Task: estimate the r2SCAN+rVV10 result for cubic GaP(100) on a monoclinic La₂Si₂O₇(011) substrate, lattice match 2.
Answer: interfacial work of separation 1.28 J/m^2, shortest interatomic distance across the interface 1.93 Å and dipole potential step across the interface 3.47 eV

Task: estimate the r2SCAN+rVV10 with HSE06 band edges result for PtSe2 on GaS.
Answer: CBO (top layer relative to the bottom layer) -0.565 eV

Q: What does r2SCAN+rVV10 give for cubic SrTiO₃(100) on a trigonal CuScS₂(11-20) substrate?
A: The interfacial work of separation is 1.15 J/m^2, the shortest interatomic distance across the interface is 2.03 Å and the dipole potential step across the interface is -0.822 eV.

Q: What does r2SCAN+rVV10 with HSE06 band edges give for monoclinic TaON(111) covered by face-centered cubic Pd(100) (remark: this method failed a lab check: a barrier's change between two metals on one substrate)?
A: The n-type SBH is 0.797 eV and the p-type SBH is 2.28 eV.

Q: What does r2SCAN+rVV10 give for Fm-3m PbS(100) on F-43m CdSe(110)?
A: The interfacial work of separation is 0.512 J/m^2, the shortest interatomic distance across the interface is 2.62 Å and the dipole potential step across the interface is -1.12 eV.

Q: What does r2SCAN+rVV10 with HSE06 band edges give for the half-Heusler LiAlSi(100)/tetragonal Sr₂TiO₄(001) heterointerface?
A: The VBO (film relative to the substrate) is 3.33 eV and the CBO (film relative to the substrate) is 0.262 eV.

Task: estimate the r2SCAN+rVV10 result for Cu3Au-type VIr₃(111) on a hexagonal Ru(0001) substrate.
Answer: interfacial work of separation 6.25 J/m^2, shortest interatomic distance across the interface 2.64 Å and ΔΦ (film relative to the substrate) 0.332 eV

Q: What does r2SCAN+rVV10 give for tetragonal NbPd₃(112) on a hexagonal Mg(10-10) substrate, lattice match 4?
A: The interfacial work of separation is 2.73 J/m^2, the shortest interatomic distance across the interface is 2.46 Å and the ΔΦ (film relative to the substrate) is 1.37 eV.